Calculated properties

r2SCAN+rVV10 gives an adsorbed Fe monomer on the clean (0001) surface of beta-Si3N4 (remark: the surface is metastable, as it has a lower form) a distance to the nearest N atom (at the easiest hop's saddle) of 2.02 Å, a height above the clean surface's outermost atom (at the easiest hop's saddle) of 0.42 Å, a Bader charge (at the easiest hop's saddle) of 1.14 e and a magnitude of its Hirshfeld spin moment (at the easiest hop's saddle) of 3.37 μB.